Formula & Space group & System & Functional & Remark & Result \\
\hline
CaSnP2 & I-42d & - & DFT (LDA) & - & hole mass (harmonic mean over directions) 0.402 m_e \\
Al2NP & Pmn21 & +2% biaxial strain in (001), no Poisson relaxation & DFT-HSE06 & - & theoretical band gap 1.0 eV \\
NiIr3Co4 & C222 & - & PET-OMat-S (machine-learned potential) & - & energy of formation 0.0 eV/atom \\
ZrIrGe & P-6m2 & - & optB88-vdW & - & energy of formation -0.7 eV/atom \\
CaBiPO6 & P312 & - & DFT-PBEsol & - & lowest optical phonon at the zone centre (negative if imaginary) 108.7 cm⁻¹; mean electronic relative permittivity 4.509; long-wavelength refractive index (mean over directions) 2.123; birefringence (extraordinary less ordinary index) -0.455 \\
SrZn2AlSi & I4mm & - & DFT-PBEsol & - & bulk modulus 66 GPa \\
CuAl & Pnma & cell parameters taken from AuAl & DFT (LDA) & - & density of states within about 0.2 eV of the Fermi level 0.313 states/eV per atom \\
AgIn3As2S2 & P-4m2 & P = 3 GPa & DFT (LDA) & without LO-TO splitting & top optical phonon 308 cm-1 \\
CoAuSn & I4/mmm & - & DFT-r2SCAN & - & lowest optical phonon at the zone centre (negative if imaginary) 71.90 cm⁻¹ \\
Ta3Ru4Cu & Pmmm & uniaxially strained by +3% along [001] & DFT-r2SCAN & without LO-TO splitting & top optical phonon 229 cm-1 \\
ScHfSbO6 & P312 & - & DFT-r2SCAN & - & volume 12 Å³/atom \\
NaHgBiS4 & I-4 & - & r²SCAN+SOC & - & volume 30 Å³/atom \\
TaAg2Al3 & P4mm & - & WC & - & density of states within about 0.2 eV of the Fermi level 0.441 states/eV per atom \\
ordered Cs0.5K0.5HCl2 & I422 & - & SevenNet-0+D3(BJ) (machine-learned potential) & - & energy of formation -1.4 eV/atom \\
InGa2AlO6 & R-3 & -0.75% biaxial strain in the (0001) plane & r²SCAN+D3(BJ)-ATM & - & lowest optical phonon at the zone centre (negative if imaginary) 115.9 cm⁻¹; mean electronic relative permittivity 3.682; long-wavelength refractive index (mean over directions) 1.919; birefringence (extraordinary less ordinary index) -0.145 \\
LaCoAl & C2/m & - & DFT-PBEsol & - & energy of formation -0.4 eV/atom \\
SrBe2P2 & P-3m1 & - & MS2 & - & volume 17 Å³/atom \\
Cs3RbAu2P2 & Pm & - & DFT-r2SCAN & - & mean electron mass 0.42 m_e \\
CuNiGe3O8 & Cm & under biaxial strain of -1.5% in the (100) plane & DFT-r2SCAN & doubtful: two programs disagree under PBEsol & energy relative to the unstrained cell 6.524 meV/atom \\
RuPt4 & R-3m & - & MACE-MPA-0 (machine-learned potential) & without LO-TO splitting & top optical phonon 203 cm-1 \\
CdBeSSe & Pmn21 & +2.4% biaxial strain in (001), no Poisson relaxation & DFT-r2SCAN & - & energy relative to the unstrained cell 11.81 meV/atom; mean in-plane stress, positive in tension 3.581 GPa \\
Sc2O2Se & P-3m1 & uniaxially strained by -3% along [0001] & DFT-r2SCAN & without LO-TO splitting & top optical phonon 525 cm-1 \\
Al6As5Sb & P3m1 & - & PET-MAD-S 1.6 (machine-learned potential) & - & elastic constant C44 30.49 GPa; Poisson's ratio (Hill average) 0.263; Vickers hardness (empirical estimate) 5.557 GPa; longitudinal speed of sound in a polycrystal 5.491 km/s; transverse speed of sound in a polycrystal 3.113 km/s; elastic Debye temperature 357.3 K \\
ordered KAl0.5Ga0.5Te2 & I-42m & - & DFT (LDA) & - & energy of formation -0.8 eV/atom \\